Calculated properties

Pt2Se3 (space group R-3m)
functional: optB86b-vdW
density: 10.31 g/cm³
energy above competing phases: 7 meV/atom
states at Fermi level: 0.29 per eV per atom

BaZn4GeAs2 (space group P4/mmm)
functional: DFT-r2SCAN
density: 6.13 g/cm³
cohesive energy: 2.66 eV/atom
states at Fermi level: 0.107 per eV per atom